* beta-Ga2O3 [C2/m], Fe on Ga's site next to Mg on Ga's site, charge -1, spin 5/2, on the Ga site with 6 O at a mean 2.00 Å and the Ga site with 6 O at a mean 2.00 Å, about C1 symmetry, nucleus: Fe with 6 O at 1.89 to 2.17 Å, part of the defect and with the most spin: PBEsol on HSE06 geometries (remark: transition-metal guests' couplings missed their lab check; the orbital term is left out, and may be large) isotropic ⁵⁷Fe hyperfine coupling a -16.5 MHz, axial ⁵⁷Fe hyperfine coupling b (A∥ = a + 2b) 0.14 MHz
* rutile GeO2, iron at the germanium position (Fe_{Ge}), charge +1, spin 3/2, about D2h symmetry, nucleus: Fe with 6 O at 1.84 to 1.88 Å, part of the defect and with the most spin: HSE (remark: transition-metal guests' couplings missed their lab check; the orbital term is left out, and may be large) isotropic ⁵⁷Fe hyperfine coupling a -14.3 MHz, axial ⁵⁷Fe hyperfine coupling b (A∥ = a + 2b) 0.89 MHz